{"formula": "Ta5Ga3", "case": "slab model of the (100) surface, about 10 Å thick, with Ge for the outermost Ga", "xc": "GGA-PBEsol", "average nearest-neighbor distance [Å]": 2.626, "z_max − z_min of the atomic positions [Å]": 9.092, "minimum distance d_min from a substitution site to any atom in the rest of the slab [Å]": 2.612}
{"formula": "Mg3PdZn", "case": "slab model of the (110) surface, about 9 Å thick (on the ordered crystal's own axes), with Al for the outermost Mg", "xc": "GGA-PBEsol", "average nearest-neighbor distance [Å]": 2.619, "z_max − z_min of the atomic positions [Å]": 7.215, "minimum distance d_min from a substitution site to any atom in the rest of the slab [Å]": 2.446}